{"formula": "LiPbTeF", "sg": "P4/nmm, #129", "case": "under 6 GPa", "xc": "r2SCAN", "cell volume per atom [Å3/atom]": 19.8}
{"formula": "Ti₂SnO₆", "sg": "P-31m, #162", "xc": "rigid-ion Morse (force field)", "cell volume per atom [Å3/atom]": 10.9}
{"formula": "ordered SrZn₁.₅Cd₀.₅GeSi", "sg": "C2, #5", "xc": "SOGGA", "cell volume per atom [Å3/atom]": 19.8}
{"formula": "PbSi₃CGe₃", "sg": "Pmm2, #25", "xc": "LAK", "cell volume per atom [Å3/atom]": 21.3}
{"formula": "ZrCu₂Ge₂", "sg": "I4/mmm, #139", "xc": "MACE-MPA-0 (machine-learned potential)", "cell volume per atom [Å3/atom]": 15.6}
{"formula": "KAuC₂", "sg": "P4₂/mmc, #131", "xc": "r2SCAN", "cell volume per atom [Å3/atom]": 24.7}
{"formula": "Ca₃N₂", "sg": "C2/m, #12", "xc": "HSEsol", "cell volume per atom [Å3/atom]": 16.7}
{"formula": "Mg₂LaNbO₆", "sg": "I4/m, #87", "xc": "HSE06", "cell volume per atom [Å3/atom]": 13.7}